{"formula": "a free-standing (001) film of 6 cation layers cut from monoclinic (P21/c) ZrO2", "case": "2×1 cell, bare, doped with 2 Lu for Zr and 1 O vacancy per 54 Å² cell, dopants in the outermost cation layer", "xc": "r²SCAN on r²SCAN+rVV10 geometries", "remark": "the same calculation in r2SCAN+rVV10 missed its lab check; the doped film is only metastable with the dopants in the middle", "Lu dopant segregation energy referenced to the mid-film position, negative for favorable segregation [eV per Lu]": -0.384}